{"formula": "freestanding HfO2 membrane with (110) faces and 6 cation layers, derived from the tetragonal P42/nmc polymorph", "case": "indexed with a = 3.6 Å, b = 3.6 Å, c = 5.2 Å, coverage of 1 H2O per 26 Å² on each surface", "xc": "PBEsol on r2SCAN+rVV10 geometries", "remark": "not checked against measurements; it may have no barrier to the lower form; only metastable", "energy relative to the bulk monoclinic (P21/c) phase and free H2O at 0 K [meV per cation]": 329.5}
{"formula": "Pbcn ZrO2 (100) slab in vacuum (6 cation layers)", "case": "indexed with a = 5.0 Å, b = 5.6 Å, c = 5.2 Å, coverage of 2 H2O per 29 Å² on each surface", "xc": "HSE06 on r2SCAN+rVV10 geometries", "remark": "not checked against measurements; the Pbcn crystal isn't quite a minimum", "energy relative to the bulk monoclinic (P21/c) phase and free H2O at 0 K [meV per cation]": 118.1}
{"formula": "freestanding Hf0.5Zr0.5O2 membrane with (100) faces and 8 cation layers, derived from the tetragonal P42/nmc polymorph", "case": "3.6 x 3.6 x 5.2 Å reference cell for hkl, interleaved Hf and Zr planes, top and bottom surfaces each with 4 H2O adsorbed per 37 Å² cell", "xc": "LDA on r2SCAN+rVV10 geometries", "remark": "not checked against measurements", "energy relative to the bulk monoclinic (P21/c) phase and free H2O at 0 K [meV per cation]": -185.9, "energy of the crystal that it was cut from relative to the bulk monoclinic (P21/c) phase [meV per cation]": 84.5}